First-principles data

Compound; Space group; System; Functional; Remark; Relative energy E_rel (reference: P3m1 ordering) [meV per atom]
W2S3Se; P-6m2; P-6m2 order with 15% unlike pairs; DFT-LDA; doubtful: it includes the strain energy of another functional's geometry; 2.167